NiTe (F-43m) / r²SCAN+rVV10, from the optical spectrum / plasma frequency of the conduction electrons 6.71 eV
TaMoRe2 (#225) / r2SCAN / net magnetic moment μ 0.00 Bohr magnetons per atom
ZrCoSn (P-62m) / r²SCAN+rVV10 / E_form -0.48 eV per atom
KTi3Bi3Te (#42) / r2SCAN / E_form -0.51 eV per atom
Na2(BF4)(BH4) (#156) / r2SCAN / E_form -1.72 eV per atom
AcBiO2Se (#38) / r2SCAN / largest squared coupling factor for thickness-extensional (TE) vibration of a plate 19.8 % / maximum longitudinal piezoelectric strain coefficient d 24.3 pC/N / maximum longitudinal piezoelectric stress coefficient 2.20 C/m2 / largest longitudinal piezoelectric voltage constant (g33,max) 84.7 mV m/N / hydrostatic piezoelectric charge coefficient 37.7 pC/N / highest shear piezoelectric constant d of any crystal cut 31.2 pC/N
LuHSe (#187), carriers: holes / PBEsol, with HSE06's band energies / μh (best axis, full matrix elements) 390 cm²/(V s) / in-plane hole mobility (ab plane of a tetragonal, trigonal or hexagonal crystal) 390 cm²/(V s) / μp ∥ c (uniaxial crystal) 110 cm²/(V s) / weighted hole mobility μ(m*_DOS/me)^(3/2) 51 cm²/(V s) / hole momentum relaxation time 40 fs / p-type Seebeck coefficient magnitude predicted by that model for 10¹⁸ carriers/cm³ 320 uV/K
silver monoxide (#148) / r2SCAN (remark: the magnetic order is undecided) / site magnetic moment (max.) 0.10 μB / saturation magnetisation μ_0M_s 0.02 T / spin polarization ratio at the Fermi energy (absolute value) 15 % / lowest energy among non-FM spin configurations, referenced to FM 0.0 meV per magnetic atom
SbS2 (C2/m) / r²SCAN, of the electrons alone, at long wavelengths / birefringence magnitude 1.033 / optical refractive index 2.880
Na2ZnNCl (#123) / r²SCAN+rVV10 / computed Kane parameter Ep for the transition across the lowest direct bandgap 2.70 eV
InTiNbN4 (#46) / PBEsol / high-frequency dielectric constant 11.78 / lowest zone-center optical phonon frequency -43 cm⁻¹ / wavenumber of the highest vibrational mode at the Brillouin zone center with TO–LO splitting 804 cm⁻¹
Na4ZnP2 (#166) / r²SCAN+rVV10 / net magnetic moment μ 0.00 Bohr magnetons per atom
SrZnBi2 (#139) / r²SCAN+rVV10, from the optical spectrum / plasma frequency of the conduction electrons 4.07 eV
Cd2PI (#33) / r2SCAN / net magnetic moment μ 0.00 Bohr magnetons per atom
B2 TmCd / PBEsol, quasi-harmonic to first order / orientationally averaged linear TEC α at T = 300 K (GGA-PBEsol) 11.7 10⁻⁶/K / PBEsol mean coefficient of linear thermal expansion (CLTE) between 300 and 1000 K 11.7 10⁻⁶/K / average Grüneisen parameter at 300 K (PBEsol) 1.36 / PBEsol thermal pressure coefficient at 300 K 2.38 MPa/K
La2OsI2 (R-3m) / vdW-DF3-opt2 / E_form -0.80 eV per atom